With binary-encounter-Bethe (BEB) theory on G0W0 levels//ωB97X-D3(BJ), we obtain for gaseous Sn(O)Me (name: methyloxotin) (remark: not checked against measurements) a 70 eV total electron ionisation (EI) cross-section of 9.17 Å², a 100 eV total electron ionisation (EI) cross-section of 8.77 Å², a 200 eV total electron ionisation (EI) cross-section of 6.81 Å², a 500 eV total electron ionisation (EI) cross-section of 3.94 Å² and a 1000 eV total electron ionisation (EI) cross-section of 2.37 Å².
With rev-vdW-DF2//r²SCAN+rVV10, we obtain for the etch step (*N)2(*NH)SiF + HF(g) + H2O(g) → (*N)(*NH)SiF2 + *NH + H2O(g) (HF breaking the Si-N back bond (to *N), with H2O as the proton's relay) on Si3N4 (amorphous, surface NH2: 4.3 nm⁻², surface NH: 4.3 nm⁻²) (at the Si that starts bonded to F at 1.61, N at 1.70, N at 1.78 and N at 1.82 Å, whose 1.78 Å bond breaks, 1.16 nm² cell) (remark: r2SCAN+rVV10 missed its lab check on barriers; a lower path may exist; its edge-sharing tetrahedra may be unusually reactive; one patch of a glass that a learned potential made; one site of one small amorphous model; the surface is metastable, as it has a lower form) an intrinsic activation barrier (referenced to the adsorbed reactants) of 1.75 eV.
With ωB97X-D3(BJ), we obtain for gaseous CoFCl(tmeda) (name: chlorofluoro(tetramethylethylenediamine)cobalt) a Hirshfeld spin on Cl of 0.09 and a Hirshfeld spin population on the tetramethylethylenediamine ligand of 0.14.
Calculations on a Zn atom (bonded to 4 O; 3.39 Å from the defect) at interstitial H (charge +1; as a hydroxyl; nearest metals Zn at 2.3 Å, Zn at 2.5 Å, Zn at 2.5 Å, Zn at 2.5 Å and In at 2.6 Å) in indium zinc oxide (amorphous, 1 In per 3 Zn) with r²SCAN (remark: not checked against measurements; a learned potential made the glass; without the cell's charged background, about 0.2 eV higher per unit of positive charge; with the core hole its sign may differ) yield an initial-state Zn 1s core-level binding energy shift relative to the Zn average in the defect-free film of 0.00 eV and a change in the atom's initial-state Zn 1s binding energy on introducing the defect of 0.06 eV.
Calculations on an O atom (neighbours Zn at 1.87 Å (which has 4 O), Ga at 1.93 Å (5 O), In at 2.11 Å (5 O); 2.56 Å from the defect) at interstitial H (charge -1; as H on metal; nearest metals In at 1.8 Å, In at 2.1 Å, In at 2.8 Å, Ga at 3.1 Å and In at 3.2 Å) in amorphous multicomponent oxide with In, Ga and Zn cations in a mole ratio of 2:1:1 with LAK on r²SCAN geometries (remark: such values missed their lab check; a learned potential made the glass; usually not the lowest form at this charge) yield a ¹⁷O QCC (C_Q) of 4.65 MHz and an EFG asymmetry parameter η of 0.58.
With r²SCAN, we obtain for S on Zn's site in zinc-blende ZnS (F-43m) (charge +2) (remark: such values missed their lab check, which had only other elements) a S 2p binding energy shift relative to defect-free bulk in the initial-state approximation (single atom 0.8 Å from the defect centre) of 2.52 eV, a S 2p binding energy shift relative to defect-free bulk in the initial-state approximation (single atom 1.5 Å from the defect centre) of 2.34 eV, a S 2p binding energy shift relative to defect-free bulk in the initial-state approximation (single atom 2.9 Å from the defect centre) of 1.84 eV, an initial-state S 2p core-level binding-energy shift relative to the perfect crystal (single atom 3.1 Å from the defect center, lower value of the 2 inequivalent sites at that distance) of 0.33 eV, an initial-state S 2p core-level shift (CLS, binding-energy scale) from pristine bulk for one atom in the shell 3.1 Å from the defect center, higher in value of the shell's 2 site classes of 0.84 eV and an initial-state Zn 2p core-level binding-energy shift relative to the perfect crystal, averaged over 2 atoms 3.6 Å from the defect center of 1.30 eV.
With GGA-PBEsol, we obtain for centrosymmetric orthorhombic (Pbcn) HfO2 with La dopants on 6.25% and Nb dopants on 6.25% of the metal sites (clamped to the polar phase's (001) plane at 0% biaxial strain, in its own lowest orientation, one quasi-random Hf28La2Nb2O64 cell) (remark: not checked against measurements) a total energy difference with respect to the Pca2_1 ferroelectric film of 66.3 meV per formula unit.
With GGA-PBEsol, we obtain for rock salt GaN with Be on 4.17% of the cation sites and Ti on 4.17% of the cation sites (stress-free, one quasi-random Ga44Be2Ti2N48 cell) (remark: not checked against measurements) an a-axis length of 4.219 Å.
Calculations on an ordered monolayer of the phosphonic acid C18H39O3P (R-PO(OH)2 → RPO3* + H2, R = octadecyl) on clean aluminum (111) surface with BEEF-vdW on rev-vdW-DF2 geometries (remark: not checked against measurements; a thicker slab binds a little more weakly; a small difference, which magnifies errors; at one density or more, the molecules pull a cation off the surface, and may etch it) yield a differential reaction energy per molecule from 4.15 to 4.84 molecules/nm² (negative = favorable) of -8.0 eV.
With HSE06-D3(BJ)//r²SCAN+rVV10, we obtain for the reaction Zn* + F* + Htfac(g) → Zn(tfac)* + HF(g) (tfac = trifluoroacetylacetonate) at a top Zn atom (originally bonded to 5 F) on ZnF2(110) (1.65 nm² cell) (remark: not checked against measurements) a ligand uptake energy (negative = exothermic) of -0.38 eV.
Calculations on an O atom (bonded to 3 In; 2.43 Å from the defect) at interstitial H (charge +1; as a hydroxyl; nearest metals Zn at 2.4 Å, In at 2.7 Å, In at 2.8 Å, In at 3.0 Å and In at 3.5 Å) in indium zinc oxide (amorphous, 5 In per 1 Zn) with r²SCAN (remark: not checked against measurements; a learned potential made the glass; without the cell's charged background, about 0.2 eV higher per unit of positive charge; with the core hole its sign may differ) yield an initial-state O 1s core-level binding energy shift relative to the O average in the defect-free film of -0.22 eV and a change in the atom's initial-state O 1s binding energy on introducing the defect of 0.07 eV.
Calculations on the gas-phase dissociation SnH3(NEt2) → SnH2(NEt2) + H with CCSD(T)//ωB97X-D3(BJ) (remark: not checked against measurements) yield a BDE(0 K) of 3.04 eV.
With r²SCAN, we obtain for polar Pca2₁ Hf0.5Zr0.5O2 containing Mg on 6.25% of cation sites together with compensating O-site vacancies on 3.12% of O sites ((001) film at 0% biaxial strain, one quasi-random Hf15Zr15Mg2O62 cell, uniform polarization reversal with oxygen crossing the cation planes, through Pbcm) (remark: the same calculation in r2SCAN+rVV10 missed its lab check; real films switch at far lower fields) an ideal coercive field from the steepest point of the switching energy profile, forward of 21.4 MV/cm and an ideal coercive field from the steepest point of the switching energy profile, backward of 14.8 MV/cm.
With PBEsol on r²SCAN geometries, we obtain for a single interstitial Hf atom in a-Ti35Al15N50 (relaxed from the largest voids, mean over sites) (remark: the same calculation in r2SCAN missed its lab check; a learned potential made the glass; other atoms move most in some hops; an estimate, as the glass settled further at some sites; single hops understate the barrier to diffusion) a solution energy at the saddle point of the lowest-barrier hop, relative to bulk Hf of 0.32 eV.
Calculations on a C atom (in a molecule with no bond to the surface; bonded to 3 H and C) of intact adsorbed BuPO3H2 on hydroxylated α-Al2O3(0001) surface with 15.3 bridging OH groups per nm² (coverage 0.73 per nm²) with r²SCAN ΔSCF on r²SCAN+rVV10 geometries (remark: not checked against measurements) yield a core-level C 1s binding-energy shift (relative to C bonded to 3 H and C in gaseous BuPO3H2) of -0.81 eV, an initial-state part of the C 1s shift (relative to C bonded to 3 H and C in gaseous BuPO3H2) of -0.37 eV and a final-state (screening) part of the C 1s shift (relative to C bonded to 3 H and C in gaseous BuPO3H2) of -0.44 eV.
With HSE, we obtain for Ag on Zr's site in monoclinic ZrO2 (P21/c) (net spin 0 μB at charge +1 and 1 μB at charge 0) (remark: the same atoms are lower as another defect; the spin is unsure; one charge is never the lowest (negative U); one vibration describes it poorly; from an extrapolated curve; such values missed their lab check) an electron–phonon coupling strength (Huang–Rhys factor) in charge state +1, from the geometry of charge state 0 of 50.
With optB88-vdW//rev-vdW-DF2, we obtain for CH3CHOH(a) → CH3CHO(a) + H(a) on the Ni(111) facet (remark: not checked against measurements) a ΔE_r (each adsorbed species calculated separately) of -0.46 eV.
Calculations on an O vacancy decorated with H and F near the interface of amorphous HfO2 on amorphous SiO2 (0.3 Å into the amorphous HfO2 from interface 1) with r²SCAN (remark: one site in one model; shallow levels aren't counted) yield a thermodynamically stable charge state with E_F at the valence band maximum of amorphous HfO2 of 2 e and a stable defect charge for the Fermi level at the bottom of the conduction band of amorphous HfO2 of -2 e.
Calculations on an In atom (with a share of the trapped electrons; neighbours O at 2.11, 2.21, 2.27 and 2.59 Å; H at 2.08 Å; nearest metal In at 2.84 Å; 1.55 Å from the defect) at an O vacancy holding one H (charge -1; as H on metal; the missing O was bonded to 2 In and 1 Zn; nearest metals In at 1.5 Å, In at 1.8 Å, Zn at 2.1 Å, Ga at 3.3 Å and Zn at 3.5 Å) in low-density amorphous InGaZnO4 (5.24 g/cm³) with r²SCAN ΔSCF (remark: not checked against measurements; a learned potential made the glass; it may ionize in a larger cell; metals trap two of the electrons, and in HSE06 such forms are almost never as stable as charge +1; without the cell's charged background, about 0.2 eV higher per unit of positive charge) yield an In 3d core-level shift (CLS) from the mean In binding energy in the pristine film of -0.24 eV.
With HSE, we obtain for a Si atom (bonded to 3 O at 1.66 to 1.70 Å and 1 Zr at 2.88 Å; 1.4 Å from the defect's centre; 0.9 Å into the amorphous SiO2 from the interface) at an O vacancy (charge 0; 0.3 Å into the amorphous Hf0.5Zr0.5O2 from the interface) in a stack of a-Hf0.5Zr0.5O2/a-SiO2 stack (remark: one small model of the interface) an IAO atomic charge of silicon in the electronic ground state of 1.02 e.
Calculations on gaseous Li(MeCp) (name: (methylcyclopentadienyl)lithium) with G0W0@ωB97X-D3(BJ)//ωB97X-D3(BJ) yield a binding energy of occupied level 1, counted from the highest, with levels of like energy grouped of 7.7 eV.
Calculations on a pair made of hafnium at the yttrium position and an oxygen self-interstitial (Hf_Y–O_i) in C-type yttrium(III) oxide (charge +1, on the Y site with 6 O at 2.25 to 2.33 Å, atom: Hf with 7 O at 2.10 to 2.19 Å, part of the defect) with r²SCAN yield a net Bader charge on Hf in the ground state of 2.60 e.
With PBEsol on HSE06 geometries, we obtain for tantalum at the aluminum position (Ta_Al) in 2H-aluminum nitride (charge -1, spin 3/2, about Cs symmetry, nucleus: Ta with 5 N at 2.08 to 2.79 Å, part of the defect and with the most spin) (remark: sensitive to the k-mesh) a site spin magnetisation (Voronoi-cell integration) of 1.476 electrons.
With r²SCAN, we obtain for the P-4m2 phase of GaAlAs2 in which sulfur substitutes for 6.25% of the arsenic atoms (1.4×10²¹ dopants per cm³) (ordered alloy, periodic array of neutral dopants, at the undoped r2SCAN lattice) (remark: not checked against measurements) a Δ_SOC(E_F − E_C) for the undoped host with rigid bands at the same electron concentration n of -0.001 eV.
Calculations on an O atom (bonded to 2 In and 1 Ga; to 2 In and 2 Ga without the defect; 2.73 Å from the defect) at an O vacancy with one H 3.4 Å away (charge -1; as H on metal; the missing O was bonded to 3 In and 1 Ga; the metals nearest to the vacant site are In at 1.5 Å, In at 2.0 Å, Ga at 2.2 Å, In at 3.3 Å and Ga at 3.6 Å) in amorphous In-Ga oxide (In:Ga = 1:1) with LAK on r²SCAN geometries (remark: such values missed their lab check; a learned potential made the glass; metals trap two of the electrons, and in HSE06 such forms are almost never as stable as charge +1) yield a ¹⁷O QCC (C_Q) of 4.28 MHz.
Calculations on an O atom (bonded to 1 Al at 1.82 Å, 1 Ga at 1.89 Å and 1 In at 2.08 Å; bonded to the added Al; 3.3 Å into the amorphous InGaZn4O7 from the interface) at Al on Zn's site with added H (charge +2; 3.6 Å into the amorphous InGaZn4O7 from the interface) in a stack of a-HfO2/a-InGaZn4O7 stack with PBEsol ΔSCF on HSE06 geometries (remark: atoms' shifts narrowly missed their lab check; one small model of the interface) yield an O 1s core-level shift (CLS) referenced to the same atom in the defect-free cell of 1.14 eV, an O 1s initial-state shift referenced to the same atom without the defect of 0.88 eV and a final-state contribution to the O 1s core-level shift relative to the same atom without the defect of 0.26 eV.
With HSE, we obtain for B on Si's site next to Mg on Si's site in 4H-SiC (P63mc) (4H polytype, charge -2, spin 1/2, on the quasi-cubic site of Si and the quasi-cubic site of Si, about C1 symmetry, nucleus: C with 1 B at 1.67 Å, 2 Si at 1.87 to 1.88 Å and 1 Mg at 2.20 Å, with the most spin) a smallest-magnitude principal value of the ¹³C hyperfine tensor of 3.09 MHz, a ¹³C hyperfine tensor eigenvalue with the second-largest absolute value of 3.67 MHz, a largest-magnitude principal value of the ¹³C hyperfine tensor of 168 MHz and a core spin-polarisation contribution to the ¹³C Fermi contact term of -63.3 MHz.
With TASK, we obtain for near-interfacial H_i defect in an a-La2O3/a-SiO2 stack (5.5 Å into the amorphous La2O3 from interface 1, bonded to 1 La + 1 O at charge +2, bonded to 4 La at charge -1) (remark: one site in one model; includes a wider rearrangement of the stack; not converged with the cell's size; its depth differs with its charge; the same calculation in HSE06 missed its lab check) a Fermi level above the amorphous La2O3 VBM at which charge states +1 and -1 have equal formation energy of 2.59 eV.
With r²SCAN-D4//ωB97X-D3(BJ), we obtain for the gas-phase protolysis Rh(CH2CHCHCH2)Cp + HCl → Rh(CH2CHCHCH2)Cl + CpH (remark: the same calculation in ωB97M-V missed its lab check on transition metals' reaction enthalpies) a molar reaction enthalpy Δ_rH at T = 298 K of 90.3 kJ/mol.
With LAK on r²SCAN geometries, we obtain for a Ga atom (bonded to 4 O at 1.81 to 1.95 Å) in indium gallium oxide (amorphous, 1 In per 2 Ga) (defect-free, quenched sample 6) (remark: such values missed their lab check; a learned potential made the glass) a ⁷¹Ga NMR quadrupolar coupling parameter C_Q of -22.8 MHz.
With PBEsol on HSE06 geometries, we obtain for yttrium at the hafnium position (Y_Hf) in ferroelectric orthorhombic hafnium dioxide (charge 0, spin 1/2, about C1 symmetry, nucleus: Hf with 7 O at 2.05 to 2.20 Å, 3.18 Å from the atom with the most spin) (remark: a lower, rearranged state exists; the defect's images may have set the spin's place; the electron may be partly the host's own) a site spin magnetisation (Voronoi-cell integration) of -0.004 electrons.
Calculations on an O atom (bonded to 2 In and 2 Zn; 3.79 Å from the defect) at an O vacancy with one H 2.4 Å away (charge -1; as H on metal; the missing O was bonded to 2 In, 1 Ga and 1 Zn; the metals nearest to the vacant site are In at 1.5 Å, In at 1.8 Å, Zn at 2.6 Å, Ga at 2.9 Å and Zn at 3.7 Å) in amorphous multicomponent oxide with In, Ga and Zn cations in a mole ratio of 5:1:3 with LAK on r²SCAN geometries (remark: such values missed their lab check; a learned potential made the glass; it may ionize in a larger cell; metals trap two of the electrons, and in HSE06 such forms are almost never as stable as charge +1) yield a ¹⁷O QCC (C_Q) of -2.23 MHz.